DFT results

r²SCAN predicts that a Zn atom (bonded to 3 O; to 4 O without the defect; 2.50 Å from the defect) at an O vacancy holding one H (charge +1; as H on metal; the missing O was bonded to 1 In and 3 Zn; nearest metals Zn at 1.8 Å, Zn at 2.0 Å, In at 2.4 Å, Zn at 2.5 Å and Zn at 3.0 Å) in amorphous oxide of In and Zn in the atomic ratio 1:3 (remark: such values missed their lab check; a learned potential made the glass) has a zinc-67 quadrupolar coupling C_Q of 44.3 MHz and an electric field gradient asymmetry parameter of 0.74.
LAK on r2SCAN geometries predicts that a Zn atom (bonded to 5 O; 3.95 Å from the defect) at interstitial H (charge +1; as a hydroxyl; nearest metals Zn at 2.2 Å, Ga at 2.5 Å, Zn at 2.5 Å, Zn at 2.9 Å and Ga at 3.0 Å) in amorphous oxide of Ga and Zn in the atomic ratio 1:2 (remark: such values missed their lab check; a learned potential made the glass) has a zinc-67 quadrupolar coupling C_Q of -18.8 MHz.
HSE06 on r2SCAN geometries predicts that a Zn atom (bonded to 5 O; to 4 O without the defect; 2.66 Å from the defect) at interstitial H (charge -1; as a hydroxyl; nearest metals Zn at 2.5 Å, Ga at 2.6 Å, Ga at 2.6 Å, Zn at 2.7 Å and Zn at 2.9 Å) in amorphous oxide of Ga and Zn in the atomic ratio 1:1 (remark: such values missed their lab check; a learned potential made the glass; metals trap two of the electrons) has a zinc-67 quadrupolar coupling C_Q of 19.9 MHz.
HSE06 on r2SCAN geometries predicts that a Zn atom (bonded to 4 O; to 5 O without the defect; 2.23 Å from the defect) at an O vacancy (charge +2; the missing O was bonded to 4 Zn; nearest metals Zn at 2.0 Å, Zn at 2.2 Å, Zn at 2.6 Å, Zn at 2.9 Å and Zn at 3.3 Å) in amorphous oxide of Ga and Zn in the atomic ratio 1:5 (remark: such values missed their lab check; a learned potential made the glass) has a zinc-67 quadrupolar coupling C_Q of 10.5 MHz.
LAK on r2SCAN geometries gives a Zn atom (bonded to 4 O; 3.09 Å from the defect) at an O vacancy holding two H (charge 0; as two H on metals; the missing O was bonded to 4 Zn; nearest metals Zn at 1.7 Å, Zn at 2.0 Å, Zn at 2.1 Å, Zn at 2.6 Å and In at 3.1 Å) in amorphous oxide of In and Zn in the atomic ratio 1:5 (remark: such values missed their lab check; a learned potential made the glass) a zinc-67 quadrupolar coupling C_Q of 18.4 MHz.
r²SCAN gives a Zn atom (bonded to 4 O; 3.16 Å from the defect) at interstitial H (charge -1; as H on metal; nearest metals In at 1.9 Å, In at 2.0 Å, Zn at 2.9 Å, In at 3.1 Å and In at 3.1 Å) in amorphous In-Zn oxide (In:Zn = 2:1) (remark: such values missed their lab check; a learned potential made the glass; usually not the lowest form at this charge) a zinc-67 quadrupolar coupling C_Q of 27.9 MHz and an electric field gradient asymmetry parameter of 0.26.
r²SCAN gives a Zn atom (bonded to 3 O; to 4 O without the defect; 2.00 Å from the defect) at an O vacancy (charge 0; the missing O was bonded to 2 Ga and 1 Zn; nearest metals Ga at 1.5 Å, Ga at 1.7 Å, Zn at 2.0 Å, Zn at 3.5 Å and Ga at 3.6 Å) in amorphous oxide with a metal composition of In:Ga:Zn = 1:1:2 (remark: such values missed their lab check; a learned potential made the glass) a zinc-67 quadrupolar coupling C_Q of 26.4 MHz and an electric field gradient asymmetry parameter of 0.27.
r²SCAN gives a Zn atom (bonded to 4 O; 3.71 Å from the defect) at an O vacancy holding one H (charge +1; as H on metal; the missing O was bonded to 2 In and 2 Zn; nearest metals Zn at 1.9 Å, Zn at 1.9 Å, In at 2.1 Å, In at 2.5 Å and Zn at 3.7 Å) in amorphous oxide with a metal composition of In:Ga:Zn = 3:1:1 (remark: such values missed their lab check; a learned potential made the glass) a zinc-67 quadrupolar coupling C_Q of -27.8 MHz and an electric field gradient asymmetry parameter of 0.62.